Calculated properties

DD-RSH-CAM predicts that a Sn_Se center in ordered Mg0.125Zn0.875Se (F-43m) (ordered alloy, 16e site, CN = 4 (Zn), mean bond 2.47 Å) has a distance from the Sn atom to its nearest neighbour, Zn (charge -1) of 2.51 Å, a displacement of the Sn atom from the lattice site (charge -1) of 0.08 Å, a distance from the Sn atom to its nearest neighbour, Zn (charge -2) of 2.48 Å and a displacement of the Sn atom from the lattice site (charge -2) of 0.03 Å.